DFT results

Calculations on B in an interstitial site at the Al3Sc(111)–Ru(0001) coincidence boundary (one solute per 0.87 nm² of interface, lattice-matched at 3:13 surface cells with a 16.1° twist, mismatch strain of 2.7% and 2.7% taken up by Ru) with r²SCAN (remark: this method missed its lab check; an idealized interface, with no sites tried inside the Ru; the conductor would break within itself first) yield a Rice-Wang change in the work of separation per solute atom (negative if embrittling) (solute on the Ru fracture surface) of -0.59 eV and a change in the work of separation per area (solute on the Ru fracture surface) of -0.11 J/m². With PBEsol, we obtain for O at the Cu/rock-salt TaN coincidence interface (Cu(111) ∥ TaN(111), Ta-terminated) (one solute atom per 0.72 nm², with TaN strained -2.3% and -2.3% to fit a 13:9 surface-cell match at 13.9° rotation) (remark: the same calculation in r2SCAN missed its lab check; an idealized interface, with no sites tried inside the TaN; the partner has distorted; the conductor would break within itself first) a Rice-Wang change in the work of separation per solute atom (negative if embrittling) (solute on the Cu fracture surface) of 0.89 eV. With r²SCAN, we obtain for fluorine interstitial at the Σ5 (210)[001] symmetric tilt GB in RuAl (CsCl structure type) (solute coverage of one atom per 1.19 nm²) (remark: not checked against measurements; the host has moments that may be an artifact) a Rice-Wang change in the work of separation per solute atom (negative if embrittling) (solute at its most stable site on either fracture surface) of -3.61 eV, a change in the work of separation per area (solute at its most stable site on either fracture surface) of -0.48 J/m² and a free-surface segregation energy from an interstitial site in bulk RuAl (negative if bound) (solute at its most stable site on either fracture surface) of -5.35 eV. With RPBE, we obtain for H at the [1-10] Σ11 (332) symmetric tilt grain boundary in bcc Mo (solute coverage of one atom per 0.93 nm²) (remark: only its sign in r2SCAN was checked against measurements) a Rice-Wang change in the work of separation per solute atom (negative if embrittling) (solute at its most stable site on either fracture surface) of -0.58 eV. Calculations on oxygen interstitial at the Σ5 (310)[001] symmetric tilt GB in NiAl (CsCl structure type) (solute coverage of one atom per 0.78 nm²) with r²SCAN (remark: not checked against measurements; the host has moments that may be an artifact) yield a Rice-Wang change in the work of separation per solute atom (negative if embrittling) (solute left where the cleavage finds it) of -0.07 eV, a change in the work of separation per area (solute left where the cleavage finds it) of -0.01 J/m² and a free-surface segregation energy from an interstitial site in bulk NiAl (negative if bound) (solute left where the cleavage finds it) of -2.17 eV. Calculations on P replacing Ni at the coincidence interface between NiAl(110) and Ru(0001) (one solute per 0.93 nm² of interface, lattice-matched at 8:15 surface cells with a 30° twist, mismatch strain of -0.2% and -2.2% taken up by Ru) with PBEsol (remark: the same calculation in r2SCAN missed its lab check; an idealized interface, with no sites tried inside the Ru; the conductor would break within itself first) yield a Rice-Wang change in the work of separation per solute atom (negative if embrittling) (solute on the Ru fracture surface) of -0.78 eV. With r²SCAN, we obtain for B substituting for Si at the B20 CoSi(001)/Ti-terminated TiN(111) coincidence interface (one solute atom per 1.15 nm², with TiN strained 1.5% and -2.4% to fit a 6:15 surface-cell match at 0° rotation) (remark: this method missed its lab check; an idealized interface, with no sites tried inside the TiN; the host has moments that may be an artifact; the interface was relaxed in a higher electronic state; the conductor would break within itself first) a Rice-Wang change in the work of separation per solute atom (negative if embrittling) (solute on the CoSi fracture surface) of 0.95 eV and a change in the work of separation per area (solute on the CoSi fracture surface) of 0.13 J/m². With PBEsol, we obtain for S substituted for Si at the (211) twin boundary of C11b-type WSi2 (solute coverage of one atom per 0.85 nm²) (remark: not checked against measurements) a Rice-Wang change in the work of separation per solute atom (negative if embrittling) (solute left where the cleavage finds it) of -1.60 eV. Calculations on N at the coincidence interface of Mo(110) with Ti(0001) (one solute atom per 1.05 nm², matched at 15:14 surface cells, rotated by 0.4°, Ti strained by 1.4% and -0.6%) with r²SCAN (remark: this method missed its lab check; an idealized interface, with no sites tried inside the Ti; the partner has distorted; the host has moments that may be an artifact) yield a Rice-Wang change in the work of separation per solute atom (negative if embrittling) (solute on the Mo fracture surface) of 1.40 eV and a change in the work of separation per area (solute on the Mo fracture surface) of 0.21 J/m². Calculations on Cu substituting for Ru at the RuAl(110)/Si-terminated 3C-SiC(111) coincidence interface (one solute atom per 1.64 nm², with SiC strained 0.8% and -1.3% to fit a 13:20 surface-cell match at 16.1° rotation) with RPBE (remark: the same calculation in r2SCAN missed its lab check; an idealized interface, with no sites tried inside the SiC; includes a transfer of charge that parted faces wouldn't have) yield a Rice-Wang change in the work of separation per solute atom (negative if embrittling) (solute on the SiC fracture surface) of 0.89 eV. With rev-vdW-DF2, we obtain for interstitial N at the coincidence interface of Pnma NiSi(010) with two sheets of graphene (area per solute 1.13 nm², commensurate at 4:21 surface cells, twist angle of 12.6°, in-plane strains of 2.4% and 1% in the graphene) (remark: the same calculation in r2SCAN missed its lab check; an idealized interface, with no sites tried inside the graphene) a Rice-Wang change in the work of separation per solute atom (negative if embrittling) (solute on the graphene fracture surface) of 5.19 eV. With PBEsol, we obtain for palladium impurity at the CSL Σ3 (111)[1-10] symmetric tilt boundary in face-centred cubic copper (solute coverage of one atom per 0.66 nm²) (remark: only its sign in r2SCAN was checked against measurements) a Rice-Wang change in the work of separation per solute atom (negative if embrittling) (solute at its most stable site on either fracture surface) of -0.16 eV.